Calculated properties

[hybrid DFT (HSE06)] Al2CS in I-42d, Mg_Al defect: (0/-) thermodynamic transition level above the valence band edge = 0.94 eV, (0/-) thermodynamic transition level below the conduction band edge = 1.58 eV
[hybrid DFT (HSE06)] Al3InN4 in Cm, Al_i defect (remark: further charges may be stable): (+/0) thermodynamic transition level above the valence band edge = 3.46 eV, (+/0) thermodynamic transition level below the conduction band edge = 0.04 eV
[r2SCAN with HSE06 band edges] ZnBaO2 in P3121, Ba_Zn defect: zero-phonon line energy E_ZPL for capture of an electron by the defect with charge +1 = 3.01 eV, relaxation energy for electron capture in charge state +1 = 0.82 eV, avg. phonon energy (e⁻ capture at q = +1) = 32 meV, classical barrier for nonradiative electron capture in the +1 charge state = 1.46 eV, luminescence peak if a centre of charge +1 captures an electron radiatively = 2.19 eV, emission linewidth at 300 K for electron capture by the +1 charge state = 0.52 eV
[r2SCAN with HSE06 band edges] Mg2GeSiN4 in Pmn21, Li_Mg defect (remark: further charges may be stable): zero-phonon line energy E_ZPL for capture of an electron by the defect with charge 0 = 2.84 eV, relaxation energy for electron capture in charge state 0 = 0.59 eV, avg. phonon energy (e⁻ capture at q = 0) = 75 meV, Huang–Rhys factor S (lower bound, electron capture, q = 0) = 7.9, classical barrier for nonradiative electron capture in the 0 charge state = 2.15 eV, luminescence peak if a centre of charge 0 captures an electron radiatively = 2.25 eV